First-principles data

Q: What does harmonic transition-state theory on r2SCAN+rVV10//rev-vdW-DF2 give for CH3OH* dissociation to CH2OH* + H* at the (321) surface of molybdenum (remark: the same calculation in rev-vdW-DF2 missed its lab check on barriers)?
A: The lg(k_fwd/s⁻¹) at 200 °C is 6.4, the lg(k_fwd/s⁻¹) at 300 °C is 7.4, the lg(k_fwd/s⁻¹) at 400 °C is 8.1, the log10 of the backward rate constant in site⁻¹ s⁻¹ at 300 °C and unit coverages is 0.0 and the log10 γ at 300 °C, γ = reaction probability per gas-surface collision is 0.0.

Q: What does harmonic transition-state theory on r2SCAN+rVV10//rev-vdW-DF2 give for the reaction Al(N(CH3)2)2(MeCp)* → Al(N(CH3)2)(MeCp)* + N(CH3)2* on Al/Sc-terminated Al3Sc(111) (remark: the same calculation in rev-vdW-DF2 missed its lab check on barriers)?
A: The lg(k_fwd/s⁻¹) at 200 °C is 7.2, the lg(k_fwd/s⁻¹) at 300 °C is 8.3, the lg(k_fwd/s⁻¹) at 400 °C is 9.1, the log10 of the backward rate constant in site⁻¹ s⁻¹ at 300 °C and unit coverages is 5.0 and the log10 γ at 300 °C, γ = reaction probability per gas-surface collision is 0.0.

Q: What does harmonic transition-state theory on RPBE//rev-vdW-DF2 give for Rh(CH2CHCHCH2)* + O* -> Rh(CH2CHCHCH)* + OH* on Rh (111)?
A: The log10 of the forward rate constant in s⁻¹ at 200 °C, per site at unit coverages is -0.2, the log10 of the forward rate constant in s⁻¹ at 300 °C, per site at unit coverages is 2.1, the log10 of the forward rate constant in s⁻¹ at 400 °C, per site at unit coverages is 3.8 and the log10 of the backward rate constant in site⁻¹ s⁻¹ at 300 °C and unit coverages is 5.6.

Q: What does harmonic transition-state theory on optB88-vdW//rev-vdW-DF2 give for the reaction Ir(Cp)* → Ir(cyclo[CCHCHCHCH])* + H* on Ir(211) (remark: the same calculation in rev-vdW-DF2 missed its lab check on barriers)?
A: The lg(k_fwd/s⁻¹) at 200 °C is 6.3, the lg(k_fwd/s⁻¹) at 300 °C is 7.5, the lg(k_fwd/s⁻¹) at 400 °C is 8.3 and the log10 of the backward rate constant in site⁻¹ s⁻¹ at 300 °C and unit coverages is 5.9.

Task: estimate the harmonic transition-state theory on rev-vdW-DF2 result for the reaction of adsorbed Ni(CH2CHCH2) with adsorbed H to give adsorbed Ni and adsorbed CH3CHCH2 on the Si-terminated (111) surface of NiSi2 (remark: this method missed its lab check on barriers; the saddle is only one stage's, and another may be higher; DFT didn't follow the whole path).
Answer: log10 of the forward rate constant in s⁻¹ at 200 °C, per site at unit coverages -8.1, log10 of the forward rate constant in s⁻¹ at 300 °C, per site at unit coverages -4.4, log10 of the forward rate constant in s⁻¹ at 400 °C, per site at unit coverages -1.7 and log10 of the backward rate constant in site⁻¹ s⁻¹ at 300 °C and unit coverages -2.3

Q: What does harmonic transition-state theory on r2SCAN+rVV10//rev-vdW-DF2 give for the conversion of surface-bound N2H4 to surface-bound NH2NH and one H adatom on Ru(0001) with acac preadsorbed at an areal density of 2.5 nm⁻² (1.59 nm² cell, acac: acetylacetonate) (remark: the same calculation in rev-vdW-DF2 missed its lab check on clean surfaces' barriers; the barrier may be too high, as the path starts above the reactants' lowest state)?
A: The lg(k_fwd/s⁻¹) at 200 °C is 2.7, the lg(k_fwd/s⁻¹) at 300 °C is 4.7, the lg(k_fwd/s⁻¹) at 400 °C is 6.1 and the log10 of the backward rate constant in site⁻¹ s⁻¹ at 300 °C and unit coverages is 7.1.

Q: What does harmonic transition-state theory on optB88-vdW//rev-vdW-DF2 give for the reaction CH2NH* → CH2N* + H* on Si-terminated ZrSi2(021) (axes c < a < b) (remark: the same calculation in rev-vdW-DF2 missed its lab check on barriers)?
A: The lg(k_fwd/s⁻¹) at 200 °C is 2.8, the lg(k_fwd/s⁻¹) at 300 °C is 4.7, the lg(k_fwd/s⁻¹) at 400 °C is 6.0, the log10 of the backward rate constant in site⁻¹ s⁻¹ at 300 °C and unit coverages is -0.4 and the log10 γ at 300 °C, γ = reaction probability per gas-surface collision is 0.0.

Q: What does harmonic transition-state theory on rev-vdW-DF2 give for the reaction RhH* + H* → Rh* + H2* on Si-terminated MnP-type RhSi(011) (axes b < a < c) (remark: this method missed its lab check on barriers; the saddle is only one stage's, and another may be higher; DFT didn't follow the whole path)?
A: The log10 of the forward rate constant in s⁻¹ at 200 °C, per site at unit coverages is 3.0, the log10 of the forward rate constant in s⁻¹ at 300 °C, per site at unit coverages is 4.9, the log10 of the forward rate constant in s⁻¹ at 400 °C, per site at unit coverages is 6.2 and the log10 of the backward rate constant in site⁻¹ s⁻¹ at 300 °C and unit coverages is 7.9.

Q: What does harmonic transition-state theory on optB88-vdW//rev-vdW-DF2 give for the surface reaction AlH(CH3)F_ads → AlHF_ads + CH3_ads on Al3Ta(110), Al termination (remark: the same calculation in rev-vdW-DF2 missed its lab check on barriers)?
A: The lg(k_fwd/s⁻¹) at 200 °C is 3.8, the lg(k_fwd/s⁻¹) at 300 °C is 5.4, the lg(k_fwd/s⁻¹) at 400 °C is 6.6, the log10 of the backward rate constant in site⁻¹ s⁻¹ at 300 °C and unit coverages is 10.8 and the log10 γ at 300 °C, γ = reaction probability per gas-surface collision is 0.0.

Q: What does harmonic transition-state theory on r2SCAN+rVV10//rev-vdW-DF2 give for the reaction NH3* + O* → NH2* + OH* on Co(0001) (remark: the same calculation in rev-vdW-DF2 missed its lab check on barriers; a lower minimum lies just before the saddle)?
A: The log10 of the forward rate constant in s⁻¹ at 200 °C, per site at unit coverages is 6.2, the log10 of the forward rate constant in s⁻¹ at 300 °C, per site at unit coverages is 7.4 and the log10 of the forward rate constant in s⁻¹ at 400 °C, per site at unit coverages is 8.2.

Task: estimate the harmonic transition-state theory on rev-vdW-DF2 result for CH3NCH2(ads) → CH3NCH(ads) + H(ads) on NiSi(010) (Ni/Si termination, b < a < c) (remark: this method missed its lab check on barriers).
Answer: lg(k_fwd/s⁻¹) at 200 °C 5.1, lg(k_fwd/s⁻¹) at 300 °C 6.6, lg(k_fwd/s⁻¹) at 400 °C 7.6, log10 of the backward rate constant in site⁻¹ s⁻¹ at 300 °C and unit coverages 7.2 and log10 γ at 300 °C, γ = reaction probability per gas-surface collision 0.0

Task: estimate the harmonic transition-state theory on RPBE//rev-vdW-DF2 result for the reaction Co(iPr-dad)* → Co(CH3CH(CH3)NCHCNCH(CH3)CH3)* + H* on Si-terminated CoSi2(111) (iPr-dad: 1,4-diisopropyl-1,4-diazabutadiene) (remark: the barrier may be too low, as DFT didn't follow the whole path).
Answer: lg(k_fwd/s⁻¹) at 200 °C 4.4, lg(k_fwd/s⁻¹) at 300 °C 6.0, lg(k_fwd/s⁻¹) at 400 °C 7.1 and log10 of the backward rate constant in site⁻¹ s⁻¹ at 300 °C and unit coverages 1.5

Task: estimate the harmonic transition-state theory on rev-vdW-DF2 result for the reaction Al(C2H5)Br2* → Al(C2H5)Br* + Br* on Al-terminated γ-TiAl(110) (remark: this method missed its lab check on barriers).
Answer: lg(k_fwd/s⁻¹) at 200 °C 11.6, lg(k_fwd/s⁻¹) at 300 °C 11.8, lg(k_fwd/s⁻¹) at 400 °C 11.9, log10 of the backward rate constant in site⁻¹ s⁻¹ at 300 °C and unit coverages 12.0 and log10 γ at 300 °C, γ = reaction probability per gas-surface collision 0.0

Task: estimate the harmonic transition-state theory on r2SCAN+rVV10//rev-vdW-DF2 result for the surface reaction Al(CH3)I_ads → AlI_ads + CH3_ads at the Al-terminated (001) surface of θ-CuAl2 (remark: the same calculation in rev-vdW-DF2 missed its lab check on barriers).
Answer: lg(k_fwd/s⁻¹) at 200 °C 5.7, lg(k_fwd/s⁻¹) at 300 °C 6.8, lg(k_fwd/s⁻¹) at 400 °C 7.6 and log10 of the backward rate constant in site⁻¹ s⁻¹ at 300 °C and unit coverages 9.4

Task: estimate the harmonic transition-state theory on optB88-vdW//rev-vdW-DF2 result for the elementary step CNH* → NH* + C* on the Ni termination of δ-Ni2Si(100) in the b < a < c cell setting (remark: the same calculation in rev-vdW-DF2 missed its lab check on barriers).
Answer: lg(k_fwd/s⁻¹) at 200 °C -7.0, lg(k_fwd/s⁻¹) at 300 °C -3.5, lg(k_fwd/s⁻¹) at 400 °C -1.1 and log10 of the backward rate constant in site⁻¹ s⁻¹ at 300 °C and unit coverages 4.3

Task: estimate the harmonic transition-state theory on RPBE//rev-vdW-DF2 result for CH3OH dissociation into CH3 and OH on the Si-terminated (011) surface of IrSi (lattice axes b < a < c).
Answer: lg(k_fwd/s⁻¹) at 200 °C 2.0, lg(k_fwd/s⁻¹) at 300 °C 4.0, lg(k_fwd/s⁻¹) at 400 °C 5.4, log10 of the backward rate constant in site⁻¹ s⁻¹ at 300 °C and unit coverages -12.8 and log10 γ at 300 °C, γ = reaction probability per gas-surface collision -9.5